Computed values

Calculations on the recoil ejection of Cl from the surface of H-terminated Si(100)-(2×1) (one H per dimer atom) after addition of 0.8 HCl per nm² (chlorine at the very top of the slab, attached through 1 Cl–Si bond, recoiling perpendicularly outward, 0 K, 1.18 nm² cell) with r2SCAN molecular dynamics (remark: this method missed its lab check on differences between elements' cohesive energies; from the kinematics of one elastic head-on hit from behind, so not a sputtering threshold) yield a lowest helium-ion bombardment energy capable of producing the threshold recoil of 13.5 eV, a lowest neon-ion bombardment energy capable of producing the threshold recoil of 5.33 eV, a lowest argon-ion bombardment energy capable of producing the threshold recoil of 4.95 eV, a lowest krypton-ion bombardment energy capable of producing the threshold recoil of 5.90 eV, a lowest xenon-ion bombardment energy capable of producing the threshold recoil of 7.36 eV and a minimum incident electron energy to transfer the threshold recoil energy of 74.2 keV.
With r2SCAN molecular dynamics, we obtain for the recoil ejection of H from the surface of amorphous SiO2 with 4.1 Si-CH3 per nm² (kick along the outward normal to the H atom, which has 1 H-C bond to the surface and is outermost, 1.45 nm² cell at 0 K) (remark: not checked against measurements; a learned potential made the glass; from the kinematics of one elastic head-on hit from behind, so not a sputtering threshold) a lowest helium-ion bombardment energy capable of producing the threshold recoil of 7.71 eV, a lowest neon-ion bombardment energy capable of producing the threshold recoil of 27.3 eV, a lowest argon-ion bombardment energy capable of producing the threshold recoil of 51.6 eV, a lowest krypton-ion bombardment energy capable of producing the threshold recoil of 105 eV, a lowest xenon-ion bombardment energy capable of producing the threshold recoil of 164 eV and a minimum incident electron energy to transfer the threshold recoil energy of 2.27 keV.